Calculated properties

Q: What does r2SCAN give for B4LiMg (P6/mmm, no. 191)?
A: The density ρ is 2.22 g cm⁻³, the energy relative to competing phases is 126 meV per atom, the cohesive energy is 4.78 eV per atom and the electronic density of states at the Fermi level N(EF) is 0.22 per eV per atom.

Q: What does r2SCAN give for the (110) surface of VF2 (Pbcn)?
A: The VBM depth below vacuum is 3.81 eV.

Q: What does r2SCAN+rVV10 give for CsI3Mg (P63/mmc, no. 194)?
A: The V/N is 40.1 A^3/atom.

Q: What does r2SCAN+rVV10 give for BaInTiNbO6 (R3m)?
A: The formation enthalpy is -2.85 eV per atom.

Task: estimate the r2SCAN+rVV10 result for AgAlTeS (Cc).
Answer: vertical energy gap from the conduction band edge to the next band up 0.46 eV, smallest separation ΔE_min to the next band for near-edge hole states 0.33 eV, hole effective mass in the lightest direction 0.34 m₀, highest hole effective mass in any crystal direction 1.57 m₀, magnitude of the exchange splitting of the valence band edge 0.00 eV and splitting between the top two valence bands at the VBM 0.42 eV

Task: estimate the HSE06 result for B3Ga5O12 (R-3c, no. 167).
Answer: theoretical E_gap 5.58 eV

Task: estimate the r2SCAN+U result for Na4NiO3 (C2/m, no. 12).
Answer: net magnetization 0.00 μ_B/atom

Q: What does r2SCAN give for CaHf6TiCo6PtSb7As (R3m)?
A: The theoretical E_gap is 0.26 eV.

Q: What does r2SCAN+rVV10 give for F7OP (P-1, no. 2)?
A: The B0 is 11 GPa.

Q: What does r2SCAN with the gap of HSE06, with independent particles give for BiLa5S7Sr (P1, no. 1)?
A: The imaginary refractive index k of the film at 248 nm is 1.74 and the refractive index n of the film at 248 nm is 2.73.

Q: What does rev-vdW-DF2 give for BiCO3 (R3m, no. 160)?
A: The density ρ is 6.29 g cm⁻³ and the energy relative to competing phases is 74 meV per atom.

Task: estimate the HSE06+D3 result for AlS3Si (R-3, no. 148).
Answer: net magnetization 0.00 μ_B/atom